Computed values

Q: What does DFT (r2SCAN) give for an In atom (bonded to 5 O; 3.23 Å from the defect) at two interstitial H from a split H2 (charge 0; as one H on metal and a hydroxyl; the metals nearest to either H are Zn at 1.7 Å, Zn at 1.7 Å, Zn at 2.3 Å, Ga at 2.4 Å and Ga at 2.6 Å) in low-density amorphous structure of InGaZnO4 at 5.53 grams per cubic centimetre (remark: not checked against measurements; a learned potential made the glass; with the core hole its sign may differ)?
A: The initial-state In 1s binding-energy shift (relative to its element's mean in the defect-free film) is 0.24 eV and the initial-state In 1s binding-energy shift (relative to the same atom without the defect) is 0.33 eV.

Q: What does DFT (r2SCAN) give for an In atom (bonded to 4 O and 1 H; to 5 O without the defect; 1.82 Å from the defect) at an O vacancy holding one H (charge +1; as H on metal; the missing O was bonded to 1 In and 2 Zn; nearest metals Zn at 1.8 Å, In at 2.1 Å, Zn at 2.4 Å, Zn at 3.4 Å and Zn at 3.5 Å) in amorphous oxide of In and Zn in the atomic ratio 1:1 (remark: not checked against measurements; a learned potential made the glass; the structure isn't a minimum in HSE06; without the cell's charged background, about 0.2 eV higher per unit of positive charge; with the core hole its sign may differ)?
A: The initial-state In 1s binding-energy shift (relative to its element's mean in the defect-free film) is 0.46 eV and the initial-state In 1s binding-energy shift (relative to the same atom without the defect) is 0.57 eV.

Task: estimate the DFT (r2SCAN) result for an In atom (with a share of the trapped electrons; neighbours O at 2.14, 2.14, 2.17 and 2.20 Å; nearest metal Ga at 2.76 Å; 1.41 Å from the defect) at an O vacancy (charge 0; the missing O was bonded to 2 In, 1 Ga and 1 Zn; nearest metals In at 1.4 Å, Ga at 1.7 Å, In at 2.5 Å, Zn at 2.6 Å and In at 3.5 Å) in amorphous In-Ga-Zn oxide (In:Ga:Zn = 10:1:1) (remark: not checked against measurements; a learned potential made the glass; with the core hole its sign may differ).
Answer: initial-state In 1s binding-energy shift (relative to its element's mean in the defect-free film) -0.17 eV and initial-state In 1s binding-energy shift (relative to the same atom without the defect) 0.30 eV

Q: What does DFT (r2SCAN) give for an In atom (bonded to 6 O; 3.78 Å from the defect) at an O vacancy (charge +2; the missing O was bonded to 3 In; nearest metals In at 2.1 Å, In at 2.1 Å, In at 2.7 Å, Zn at 3.0 Å and In at 3.8 Å) in amorphous oxide of In and Zn in the atomic ratio 5:1 (remark: not checked against measurements; a learned potential made the glass; without the cell's charged background, about 0.2 eV higher per unit of positive charge; with the core hole its sign may differ)?
A: The initial-state In 1s binding-energy shift (relative to its element's mean in the defect-free film) is -0.23 eV and the initial-state In 1s binding-energy shift (relative to the same atom without the defect) is -0.01 eV.

Q: What does DFT (r2SCAN) give for an In atom (bonded to 5 O; 3.95 Å from the defect) at an O vacancy holding two H (charge 0; as two H on metals; the missing O was bonded to 1 In, 1 Ga and 1 Zn; nearest metals Ga at 1.7 Å, Zn at 2.1 Å, In at 2.2 Å, Zn at 3.4 Å and Ga at 3.5 Å) in amorphous indium gallium zinc oxide with an atomic ratio of In:Ga:Zn = 2:1:2 (remark: not checked against measurements; a learned potential made the glass; with the core hole its sign may differ)?
A: The initial-state In 1s binding-energy shift (relative to its element's mean in the defect-free film) is -0.18 eV and the initial-state In 1s binding-energy shift (relative to the same atom without the defect) is -0.03 eV.

Task: estimate the DFT (r2SCAN) result for an In atom (bonded to 6 O; 2.80 Å from the defect) at interstitial H (charge +1; as a hydroxyl; nearest metals Ga at 2.4 Å, In at 2.6 Å, In at 2.7 Å, In at 2.8 Å and In at 3.1 Å) in amorphous oxide of In and Ga in the atomic ratio 3:1 (remark: not checked against measurements; a learned potential made the glass; without the cell's charged background, about 0.2 eV higher per unit of positive charge; with the core hole its sign may differ).
Answer: initial-state In 1s binding-energy shift (relative to its element's mean in the defect-free film) -0.14 eV and initial-state In 1s binding-energy shift (relative to the same atom without the defect) 0.03 eV

Task: estimate the DFT (r2SCAN) result for an In atom (bonded to 6 O; 2.67 Å from the defect) at interstitial H (charge -1; as a hydroxyl; nearest metals Ga at 2.3 Å, In at 2.7 Å, Zn at 2.7 Å, In at 2.9 Å and In at 3.0 Å) in amorphous indium gallium zinc oxide with an atomic ratio of In:Ga:Zn = 2:1:3 (remark: not checked against measurements; a learned potential made the glass; the structure isn't a minimum in HSE06; it may ionize in a larger cell; metals trap two of the electrons, and in HSE06 such forms are almost never as stable as charge +1; without the cell's charged background, about 0.2 eV higher per unit of positive charge; with the core hole its sign may differ).
Answer: initial-state In 1s binding-energy shift (relative to its element's mean in the defect-free film) -0.01 eV and initial-state In 1s binding-energy shift (relative to the same atom without the defect) 0.23 eV

Task: estimate the DFT (r2SCAN) result for an In atom (bonded to 6 O; 2.54 Å from the defect) at interstitial H (charge -1; as a hydroxyl; nearest metals In at 2.5 Å, Ga at 2.7 Å, In at 2.8 Å, In at 2.8 Å and Ga at 2.9 Å) in amorphous In-Ga oxide (In:Ga = 2:1) (remark: not checked against measurements; a learned potential made the glass; it may ionize in a larger cell; metals trap two of the electrons, and in HSE06 such forms are almost never as stable as charge +1; includes a lasting rearrangement of the glass; without the cell's charged background, about 0.2 eV higher per unit of positive charge; with the core hole its sign may differ).
Answer: initial-state In 1s binding-energy shift (relative to its element's mean in the defect-free film) -0.01 eV and initial-state In 1s binding-energy shift (relative to the same atom without the defect) 0.17 eV